Computed values

DFT-r2SCAN gives tetragonal Ti2Si (312) (space group I4/mcm, #140) a surface energy of 2.4 J m-2.
DFT-r2SCAN predicts that orthorhombic BaMgSn2 (210) (space group Pnma, #62) has a surface energy of 0.5 J m-2.
r2SCAN+rVV10 gives the (11-1) surface of Cd2Sn2As3P (space group C2) a surface energy of 0.7 J m-2.
DFT-r2SCAN gives tetragonal Mo5Si3 (111) (space group I4/mcm, #140) a surface energy of 2.6 J m-2.